Simulation summary

When BSe (Fmm2, orthorhombic) is calculated with DD-r2SCANH, the calculated smallest valence-to-conduction band gap at the same k-point is 4.190 eV.
We ran AM05 on delafossite AlCuO₂ (R3̄m, rhombohedral) (+2% uniaxial strain along [0001]) and found that its calculated smallest valence-to-conduction band gap at the same k-point is 2.490 eV.
When AlSc₂N₃ (I4/mmm, tetragonal) (+2.25% uniaxial strain along [001]) is calculated with GW (G₀W₀@r2SCAN), the calculated smallest valence-to-conduction band gap at the same k-point is 1.591 eV.
When Li3H3I2ClBr3 (Cm) is calculated with DD-r2SCANH+SOC, the calculated smallest valence-to-conduction band gap at the same k-point is 6.823 eV.
We ran DFT-PBEsol on ScLiK₂I₂Br₄ (I4/m, tetragonal) (+1.5% biaxial strain in the (110) plane, other dimensions held) and found that its calculated smallest valence-to-conduction band gap at the same k-point is 2.857 eV.
We ran PBE0 on InAuHf (F4̄3m, cubic) (+2% biaxial strain in the (001) plane, other dimensions held) and found that its calculated smallest valence-to-conduction band gap at the same k-point is 1.709 eV.
We ran QSGW on rhombohedral KNbO3 (R3m) (-2% biaxial strain in the (11-20) plane) and found that its calculated smallest valence-to-conduction band gap at the same k-point is 5.270 eV.
We ran r2SCAN+SOC on HgCaBaSb₂ (Cmc2₁, orthorhombic) and found that its calculated smallest valence-to-conduction band gap at the same k-point is 0.278 eV.